Simulation summary

Within DFT-r2SCAN, Sn₄Hg₂TeSSe₄ (Cmmm) is found to have an average DOS within approximately ±0.4 eV of the Fermi level of 0.313 states/eV per atom.
The point defect Cr(Si) in tantalum silicide (TaSi₂) (P3₂12) (1 in 18) was studied in DFT-r2SCAN, where its average DOS within approximately ±0.4 eV of the Fermi level equals 0.321 states/eV per atom, its spin polarization near E_F equals 8.32 %, its net μ_spin per cell equals 3.255 μB and its max. atomic spin moment m_s equals 2.974 μB.
the Ag-Al compound Ag₅Al₇ (P2/m) was studied in DFT (LDA), where its average DOS within approximately ±0.4 eV of the Fermi level equals 0.336 states/eV per atom.
The neutral point defect Mgᵢ in Mg-In-Ga compound Mg₂In₉Ga (P4/mmm) (24-atom cell) was studied in DFT-HSE06, where its average DOS within approximately ±0.4 eV of the Fermi level equals 0.339 states/eV per atom.